First-principles data

Tl2Pb2O3 (I213)
functional: r2SCAN
volume: 28.3 Å³/atom